Computed values

Crystal & Symmetry & System & experiment & Method & E$_{form}$ [eV atom⁻¹] \\
\hline
Cl7 Mg2 Rb3 & I4/mmm, No. 139 & - & - & r2SCAN+rVV10 & -2.31 \\
Al1 Th2 & I4/mcm, No. 140 & - & - & r2SCAN+rVV10 & -0.24 \\
Al1 N1 O2 Zn2 & Cmc2$_{1}$, No. 36 & - & - & HSE & -1.56 \\
Ag1 K1 Sn1 & I4/mmm, No. 139 & - & - & r2SCAN+rVV10 & -0.20 \\
Er3 Ni6 Si2 & Im$\bar{3}$m, No. 229 & - & - & r²SCAN & -0.70 \\
PbZnO3 & R-3 & - & - & r2SCAN+rVV10 & -1.25 \\
Gd1 Ni2 Zn3 & P6/mmm, No. 191 & - & - & r²SCAN & -0.38 \\
Pt7 Re1 S8 Sn8 & P1, No. 1 & - & - & r²SCAN & -0.54 \\
O13 V6 & Fmmm, No. 69 & - & O13 V6 (C2/m): formation enthalpy = -1062 kcal/mol (298 K) & r²SCAN & -2.58 \\
Li18 O36 Ta17 Tc1 & Cm, No. 8 & spin-restricted & - & r²SCAN & -2.53 \\
Ga4SiO8 & C2/m & - & - & r²SCAN & -2.24 \\
O11 Se2 V2 & C2/c, No. 15 & - & - & HSE & -1.33 \\